the reaction Ir(EtCp)(chd)* → Ir(cyclo[CH2CHCHCHCHCH])(EtCp)* + H* on Ir(111) precovered with 5.0 O per nm², 1.61 nm² cell, chd: 1,3-cyclohexadiene
functional: r²SCAN+rVV10//rev-vdW-DF2
remark: the same calculation in rev-vdW-DF2 missed its lab check on clean surfaces' barriers
energy of the transition state less that on the clean surface, both relative to the gas: -0.14 eV

surface step H₂O* + F* → HF* + OH* on an Mo(321) slab carrying 10.8 preadsorbed F atoms per nm², slab area 1.11 × 10⁻¹⁴ cm² per cell
functional: r²SCAN+rVV10//rev-vdW-DF2
remark: the same calculation in rev-vdW-DF2 missed its lab check on clean surfaces' barriers; it binds differently on the clean surface
energy of the transition state less that on the clean surface, both relative to the gas: 1.35 eV

the reaction Ru(dmpd)2* → Ru(CH3C(CH2)CHC(CH2)CH2)(dmpd)* + H* on Ru(10-15) precovered with 5.9 CO per nm², 1.69 nm² cell, dmpd: 2,4-dimethylpentadienyl
functional: r²SCAN+rVV10//rev-vdW-DF2
remark: the same calculation in rev-vdW-DF2 missed its lab check on clean surfaces' barriers; it binds differently on the clean surface
energy of the transition state less that on the clean surface, both relative to the gas: 0.84 eV

dissociation of adsorbed RhF₆ into adsorbed RhF₅ and F on C₂H₅-precovered Rh(111) (5.0 C₂H₅ per nm²), slab area 1.01 × 10⁻¹⁴ cm² per cell
functional: rev-vdW-DF2
remark: this method missed its lab check on clean surfaces' barriers; it binds differently on the clean surface
energy of the transition state less that on the clean surface, both relative to the gas: 0.20 eV

MoO₂Cl₂(ads) → MoOCl₂(ads) + O(ads) on Mo₃Si(110) (Si termination, Mo precoverage 17.7 nm⁻²), slab area 1.35 × 10⁻¹⁴ cm² per cell
functional: r²SCAN+rVV10//rev-vdW-DF2
remark: the same calculation in rev-vdW-DF2 missed its lab check on clean surfaces' barriers; the barrier may be far too high, as the path may not begin at the reactant's lowest pose; the clean surface's value is doubtful
energy of the transition state less that on the clean surface, both relative to the gas: -5.12 eV

reaction Cu(hfac)(vtms)* → Cu(hfac)* + vtms* on Al-terminated θ-CuAl2(001) precovered with 1.6 CH3CH(CH2)CH3 per nm², 1.83 nm² cell, hfac: hexafluoroacetylacetonate, vtms: vinyltrimethylsilane, SiC5H12
functional: rev-vdW-DF2
remark: this method missed its lab check on clean surfaces' barriers; the layer has a lower arrangement that the search missed; the barrier may be too high, as the path starts above the reactants' lowest state; the saddle has no imaginary mode on a rigid slab; the layer rearranges into a lower form than its reference; the clean surface's value is doubtful
energy of the transition state less that on the clean surface, both relative to the gas: -0.28 eV